Calculated properties

At the r2SCAN+rVV10 level, HfPSe [P4/nmm] shows a Fermi-level DOS including spin-orbit effects of 0.24 per eV per atom.
At the r²SCAN level, Ti4Ir3Zn [Fmmm] shows a Fermi-level DOS including spin-orbit effects of 0.81 per eV per atom and a cohesion energy calculated with SO coupling of 5.66 eV per atom.
According to r²SCAN, Ag5Au5Zn2 [C2/m] has a Fermi-level DOS including spin-orbit effects of 0.26 per eV per atom.
According to r²SCAN, NiIr4ZnGa2 [P4/mmm] has a Fermi-level DOS including spin-orbit effects of 0.40 per eV per atom.
According to r²SCAN, Co2Hf3Ni [Cmmm] has a Fermi-level DOS including spin-orbit effects of 0.60 per eV per atom and a cohesion energy calculated with SO coupling of 5.71 eV per atom.
At the r²SCAN level, Ba2GaPt2Sn3 [Cm] shows a Fermi-level DOS including spin-orbit effects of 0.38 per eV per atom.
At the r²SCAN level, Mg2NiPt [Fm-3m] shows a Fermi-level DOS including spin-orbit effects of 0.34 per eV per atom and a cohesion energy calculated with SO coupling of 3.79 eV per atom.
At the r²SCAN level, CuIrMgZr [F-43m] shows a Fermi-level DOS including spin-orbit effects of 0.58 per eV per atom and a cohesion energy calculated with SO coupling of 4.89 eV per atom.